Computed values

lone Ru adatom on the Cr-alloyed Cu(111) surface, with Cr in 25% of top-layer sites | PBEsol (remark: the program warned about an electronic state; functionals disagree on its spin; the added element's arrangement is assumed) | shortest adatom–Cr bond length at the global-minimum site 1.95 Å | adatom height at the lowest-energy site, relative to the outermost atom of the clean surface 1.51 Å | net Bader charge at the lowest-energy adsorption site -0.16 e | abs(ms) of the adatom from Hirshfeld partitioning, lowest-energy adsorption site 0.01 μ_B